crystal & space group & system & theory & volume [Å³ per atom] \\
\hline
TaMn$_{4}$Mo$_{5}$ & No. 123 & - & PET-OMat-S (machine-learned potential) & 14.2 \\
WCo2 & C2/m & at 6 GPa & HISS & 11.4 \\
Pb$_{3}$Te$_{4}$ & No. 166 & - & rev-vdW-DF2 & 34.3 \\
GaB3N3P & Amm2 & - & r²SCAN & 12.9 \\
WTaMoNi$_{5}$ & No. 8 & - & GGA-PBEsol & 12.5 \\
NbWAgCu & Pmm2 & - & r²SCAN & 15.6 \\
HfS$_{3}$ (hafnium trisulfide) & No. 11 & uniaxially strained by +3% along [100] & rev-vdW-DF2 & 20.6 \\
CoNi$_{7}$Si$_{2}$Ge$_{2}$ & No. 6 & (010) biaxial strain, ε = +2% & GGA-PBEsol & 11.2 \\
SrMgGa$_{4}$ & No. 187 & - & GGA-PBEsol & 20.6 \\
Ta3Rh & Cmcm & - & PET-OMat-S (machine-learned potential) & 17.1 \\
Rh$_{2}$CoGe & No. 139 & - & GGA-PBEsol & 12.8 \\
Co$_{2}$WSi$_{2}$ & No. 139 & - & PET-OMat-S (machine-learned potential) & 12.4 \\
Sc$_{4}$NbP$_{5}$ & No. 71 & - & SevenNet-l3i5 (machine-learned potential) & 18.1 \\
Cs$_{2}$CaPb$_{2}$Te$_{4}$ & No. 12 & - & GGA-PBEsol & 39.4 \\
Be$_{3}$Hg$_{3}$SeTe$_{5}$ & No. 156 & - & MACE-MPA-0 (machine-learned potential) & 28.4 \\
ordered KBr$_{0.8}$I$_{0.2}$ & No. 12 & - & GGA-PBEsol & 36.6 \\